{"compound": "tetragonal Bi3O2SBr3", "space_group": "P4mm, no. 99", "method": "r2SCAN+rVV10", "ρ_calc [g/cm^3]": 7.09, "signed distance to the hull of all other phases (positive above) [meV atom⁻¹]": 65, "atomization energy per atom [eV/atom]": 3.33}
{"compound": "hexagonal Ba6RhBi2", "space_group": "P-62m, no. 189", "method": "r2SCAN+rVV10", "ρ_calc [g/cm^3]": 6.29, "signed distance to the hull of all other phases (positive above) [meV atom⁻¹]": 85, "atomization energy per atom [eV/atom]": 3.39, "electronic DOS g(EF) [per eV per atom]": 0.87}
{"compound": "orthorhombic KWO2N", "space_group": "Pmc21, no. 26", "method": "r2SCAN+rVV10", "ρ_calc [g/cm^3]": 6.89, "signed distance to the hull of all other phases (positive above) [meV atom⁻¹]": 35, "atomization energy per atom [eV/atom]": 5.76}
{"compound": "cubic NaHgSbSe3", "space_group": "P213, no. 198", "method": "r2SCAN+rVV10", "ρ_calc [g/cm^3]": 5.27, "signed distance to the hull of all other phases (positive above) [meV atom⁻¹]": 59, "atomization energy per atom [eV/atom]": 2.66}
{"compound": "monoclinic K4ZnO2(O2)", "space_group": "C2/m, no. 12", "method": "r²SCAN", "ρ_calc [g/cm^3]": 2.75, "signed distance to the hull of all other phases (positive above) [meV atom⁻¹]": 45, "atomization energy per atom [eV/atom]": 3.11}
{"compound": "triclinic Rb2PbO2", "space_group": "P-1, no. 2", "method": "r2SCAN+rVV10", "ρ_calc [g/cm^3]": 5.59, "signed distance to the hull of all other phases (positive above) [meV atom⁻¹]": -12, "atomization energy per atom [eV/atom]": 3.50}
{"compound": "orthorhombic CsNiP", "space_group": "Cmcm, no. 63", "method": "r2SCAN+rVV10", "ρ_calc [g/cm^3]": 4.16, "signed distance to the hull of all other phases (positive above) [meV atom⁻¹]": 68, "atomization energy per atom [eV/atom]": 3.54, "electronic DOS g(EF) [per eV per atom]": 0.35}
{"compound": "hexagonal Li2IrN", "space_group": "P6/mmm, no. 191", "method": "r²SCAN", "ρ_calc [g/cm^3]": 7.33, "signed distance to the hull of all other phases (positive above) [meV atom⁻¹]": 60, "atomization energy per atom [eV/atom]": 4.05, "electronic DOS g(EF) [per eV per atom]": 0.18}
{"compound": "BaCuGeF", "space_group": "P4/nmm", "method": "PBEsol", "ρ_calc [g/cm^3]": 5.98, "electronic DOS g(EF) [per eV per atom]": 0.37}
{"compound": "cubic Ra2AuBi", "space_group": "Fm-3m, no. 225", "method": "r2SCAN+rVV10", "ρ_calc [g/cm^3]": 9.33, "signed distance to the hull of all other phases (positive above) [meV atom⁻¹]": 1, "atomization energy per atom [eV/atom]": 3.35}
{"compound": "CdAlCl4", "space_group": "P-1", "method": "r2SCAN+D4", "ρ_calc [g/cm^3]": 2.83, "signed distance to the hull of all other phases (positive above) [meV atom⁻¹]": 0}
{"compound": "tetragonal LiW4O8", "space_group": "P-4, no. 81", "method": "r²SCAN", "ρ_calc [g/cm^3]": 10.62, "signed distance to the hull of all other phases (positive above) [meV atom⁻¹]": 188, "atomization energy per atom [eV/atom]": 6.24, "electronic DOS g(EF) [per eV per atom]": 0.17}